Computed values

Calculations on GeBiSbTe4 (space group P2_1/m) with rev-vdW-DF2 yield an E_f of -0.2 eV/atom.
With DFT-r2SCAN, we obtain for VCd3Ga3 (space group R-3m) an E_f of 0.0 eV/atom.
Calculations on TaPt4 (space group I4/m) with PET-MAD-S 1.6 (machine-learned potential) yield an E_f of -0.6 eV/atom.
Calculations on a two-dimensional (2D) nanosheet of InAlS3 (space group C2/m) (1 layer) with MACE-MPA-0+D3(BJ) (machine-learned potential) yield an E_f of -0.8 eV/atom.
Calculations on Sc2ZrNiCu2Ga3 (space group Amm2) with PET-OMat-S (machine-learned potential) (remark: doubtful: it relaxed to a cell whose proportions differ from the given one's by over 8%) yield an E_f of -0.5 eV/atom.
Calculations on Zr2Cu3AgSi4 (space group C222) with optPBE-vdW yield an E_f of -0.3 eV/atom.
With MACE-MPA-0 (machine-learned potential), we obtain for AgCuAl (space group I4mm) an E_f of -0.1 eV/atom.
With DFT (LDA), we obtain for YPdSn (space group P-62m) (remark: doubtful: it includes the strain energy of another functional's geometry) an E_f of -1.0 eV/atom.
Calculations on Al5As3Se3 (space group Pmm2) with DFT-r2SCAN yield an E_f of -0.8 eV/atom.
Calculations on PtAuSn4 (space group P4/mmm) with DFT-r2SCAN yield an E_f of -0.2 eV/atom.
Calculations on Pd2AgZn (space group P4/mmm) with OFR2 (remark: doubtful: it includes the strain energy of another functional's geometry) yield an E_f of -0.3 eV/atom.
With MACE-MPA-0 (machine-learned potential), we obtain for heazlewoodite-type trinickel diselenide an E_f of -0.3 eV/atom. Experiment gives Ni3Se2 (R32) a formation enthalpy of -179.5 kJ/mol (298.15 K, direct reaction calorimetry).
Calculations on Ir12CoNi2 (space group I4/m) with PET-OMat-S (machine-learned potential) yield an E_f of 0.0 eV/atom.
Calculations on ordered Cs0.6Rb0.4I (space group C2/m) with PET-MAD-S 1.6 (machine-learned potential) yield an E_f of -1.9 eV/atom.
With DFT-HSE06, we obtain for BaCu2Ga5 (space group Immm) (remark: doubtful: it includes the strain energy of another functional's geometry) an E_f of -0.3 eV/atom.
Calculations on BeCd2Hg2S5 (space group P1) with DFT-r2SCAN yield an E_f of -0.6 eV/atom.
Calculations on SrPtWO6 (space group P312) with DFT-HSE06 yield an E_f of -1.9 eV/atom.
Calculations on Sc3CP (space group Cmcm) with r2SCAN+D3(BJ) yield an E_f of -1.1 eV/atom.
With PET-OMat-S+D3(BJ) (machine-learned potential), we obtain for a two-dimensional (2D) nanosheet of ordered W0.25Mo0.75SeTe (space group Cm) (1 layer) an E_f of -0.3 eV/atom.
Calculations on Rb2ThPbS4 (space group P2/m) with MS1 (remark: doubtful: it includes the strain energy of another functional's geometry) yield an E_f of -1.5 eV/atom.
With SCAN+rVV10, we obtain for a two-dimensional (2D) nanosheet of MoVS4 (space group Cm) (1 layer) an E_f of -0.9 eV/atom.
With r2SCAN+rVV10+SOC, we obtain for Hf2SnSSe5 (space group Cm) (remark: doubtful: it includes the strain energy of another functional's geometry) an E_f of -1.2 eV/atom.
With DFT-PBEsol, we obtain for AlIn2Ga3PAs5 (space group R3) an E_f of -0.3 eV/atom.
Calculations on PdPt3Se8 (space group R-3) with SCAN (remark: doubtful: it includes the strain energy of another functional's geometry) yield an E_f of -0.2 eV/atom.